{"compound": "ferroelectric LiTaO3", "space_group": "R3c", "system": "Ti on Li's site", "method": "HSE06", "remark": "less sure for a partly filled d or f shell; a charge may not be stable; the host's gap is unsure; this method missed its lab check", "trap level Et − Ev (0/+) [eV]": 5.12, "trap depth Ec − Et (0/+) [eV]": 0.37, "trap level Et − Ev (−/0) [eV]": 5.28, "trap depth Ec − Et (−/0) [eV]": 0.21}
{"compound": "β-Si3N4", "space_group": "P63/m", "system": "Y on Si's site, net spin 1 μB at charge 0 and 0 μB at charge -1", "method": "r2SCAN", "remark": "this method missed its lab check", "trap level Et − Ev (−/0) [eV]": 0.20, "trap depth Ec − Et (−/0) [eV]": 4.79}